[r²SCAN+U] Ba2SrF6 [Fm-3m]: E_form = -3.76 eV/atom